| crystal | symmetry | case | method | remark | volume [Å³/atom] |
|---|---|---|---|---|---|
| hexagonal FeNiAs | #189 | - | rSCAN | doubtful | 13 |
| hexagonal PbZnSSe | #186 | - | DFT (r2SCAN) | - | 28 |
| cubic BeZn3Se4 | #215 | -3% [001] uniaxial strain | PET-MAD-S 1.6 (machine-learned potential) | - | 21 |
| orthorhombic PNS2Cl6 | #71 | - | PET-OMAD-S+D3(BJ) (machine-learned potential) | - | 22 |
| tetragonal MgTiGa2 | #123 | - | hybrid DFT (HSE06) | - | 16 |
| rhombohedral MgCuCl3 | #148 | - | DFT (r2SCAN) | doubtful: it relaxed to a cell whose proportions differ from the given one's by over 8% | 21 |
| tetragonal Pb2AlBiO6 | #87 | - | OFR2 | - | 13 |
| hexagonal LuVN2 | #194 | - | optB88-vdW | - | 11 |
| monoclinic Ti4VSe8 | #12 | - | DFT-PBEsol | - | 20 |
| triclinic Ag3Ga2AlSeS5 | #1 | - | DFT (r2SCAN) | - | 22 |
| tetragonal ordered Mg0.4Cd0.6S | #119 | - | BLYP | - | 26 |
| Ni2InSn3 | P42/mcm | - | DFT-PBEsol | - | 20 |
| monoclinic Si2HCl5 | #14 | under an applied pressure of 1 GPa | r2SCAN+D3(BJ)-ATM | - | 24 |
| monoclinic Ti4C2SnPb | #10 | - | DFT (LDA) | - | 15 |
| trigonal MgInVCl6 | #149 | - | MACE-MPA-0 (machine-learned potential) | doubtful: it relaxed to a cell whose proportions differ from the given one's by over 8% | 29 |
| monoclinic NiPd2 | #12 | under an applied pressure of 16 GPa | hybrid DFT (HSE06) | - | 13 |